First-principles data

[r2SCAN on r2SCAN+rVV10 geometries] bare Ru(0001) slab, Cl atom (in ClSi; bonded to Si) of reacted SiCl2 (split into ClSi (on Ru) and Cl (on Ru)), coverage 0.99 per nm² (remark: other products may be lower): ground-state q_Bader(Cl) = -0.74 e, atoms-in-molecules (AIM) charge on Cl with the core vacancy present and its charge counted = -0.08 e, Bader electrons gained by the adsorbate upon core-hole creation (overestimates the charge transfer) = 0.90